DFT results

Calculations on a Cl atom (bonded to B; accepting 2 H bonds from O) of intact adsorbed BCl3 on (0001)-oriented β-Si3N4 with surface concentrations of 6.0 × 10¹⁴ OH/cm² and 6.0 × 10¹⁴ NH/cm² (0.67 nm⁻² coverage) with HSE06 ΔSCF on r²SCAN+rVV10 geometries (remark: its lab check passed, but had no case like this; the surface is metastable, as it has a lower form; a bond of the surface opens) yield an E_B(Cl 2p3/2) (adsorbate-free surface E_vac = 0, calibrated to one experimental line) of 204.25 eV. Calculations on a surface Cl atom (bonded to Si of the adsorbate; 0.1 Å below the adsorbate-free surface's top heavy atom) beside reacted SiCl2 (turned into Cl3Si (with Cl from the slab, on Si)) on Cl-covered Si(100)-p(2×1) with all dimers doubly occupied (one Cl per dimer Si) (0.85 nm⁻² coverage) with r²SCAN ΔSCF on r²SCAN+rVV10 geometries (remark: its lab check passed, but had no case like this; other products may be lower) yield an E_B(Cl 2p3/2) (adsorbate-free surface E_vac = 0, calibrated to one experimental line) of 204.86 eV. Calculations on a Cl atom (bonded to Si; accepting an H bond from O) of intact adsorbed SiMeCl3 on a-HfO2 (6.7 OH/nm²) (0.84 nm⁻² coverage) with r²SCAN ΔSCF on r²SCAN+rVV10 geometries (remark: its lab check passed, but had no case like this; one small patch, and a learned potential made the glass; at best metastable, as a reacted form is lower; a bond of the surface opens) yield an E_B(Cl 2p3/2) (adsorbate-free surface E_vac = 0, calibrated to one experimental line) of 204.33 eV. With HSE06 ΔSCF on r²SCAN+rVV10 geometries, we obtain for a Cl atom (bonded to Al of the surface; accepting 2 H bonds from O) of reacted SiMe3Cl (split into C3H9Si (on O) and Cl (on Al)) on hydroxylated α-Al2O3(1-102), with 4.1 terminal OH and 4.1 bridging OH per nm² (coverage 0.82 per nm²) (remark: its lab check passed, but had no case like this; other products may be lower) an E_B(Cl 2p3/2) (adsorbate-free surface E_vac = 0, calibrated to one experimental line) of 203.59 eV.